Calculated properties

When the PtTa5 (110) surface (No. 12) (12.7 Å thick film) is calculated with MACE-MPA-0 (machine-learned potential), the surface energy is 2.6 J/m2.

We ran DFT (PBEsol) on Pd4CaP2 (No. 136) and found that its volume is 16 Å³/atom.

When a manganese substitutional on iron in FeCa2SbO6 (No. 14) (1-in-4 replacement) is calculated with DFT (PBEsol) (remark: not the ground state), the net spin moment of the cell is 17 μB and the largest spin moment on one atom is 3.755 μB.

When Ga6FeY2 (No. 225) is calculated with WC, the net magnetic moment is 0.2 μB/atom.

We ran r2SCAN meta-GGA on the RbFr4Br5 (010) surface (No. 71) (14.5 Å thick film) and found that its ionization energy is 5.8 eV.

We ran DFT (PBEsol) on a gallium substitutional on indium in BiInO4 (No. 13) (1-in-4 replacement) and found that its calculated widest gap near the Fermi level is 1.542 eV and its calculated gap between filled and empty levels is 0.000 eV.

When the Pt8Ta (001) surface (No. 139) (3.9 Å thick film) is calculated with r²SCAN+SOC (remark: doubtful: it includes the strain energy of another functional's geometry), the surface energy is 2.2 J/m2.

When the (0001) surface of Zn4Al (R-3m) (10.9 Å film) is calculated with r2SCAN meta-GGA, the work function is 4.3 eV.